Computed values

Pt2Ni5(001) (#12), film 17.0 angstroms in thickness by HSE06 → calculated band gap 0.00 eV
Ti4C2GeSn (P-6m2) by r2SCAN → calculated band gap 0.00 eV
Hf2ZrVMn2Si4 (Cm) by r2SCAN → calculated band gap 0.00 eV
La2YScO6 (#146) by PBEsol → calculated band gap 4.04 eV
ordered CuInSi0.5Ge0.5Se4 (#5) by SOGGA11-X → calculated band gap 3.78 eV
BaAu2P4 (#70) by r2SCAN → calculated band gap 0.53 eV
In4AlN2As3 (#160) by HSE12 → calculated band gap 0.00 eV
GaSF (#160), free-standing 2D crystal, 3-layer slab by HISS → calculated band gap 0.00 eV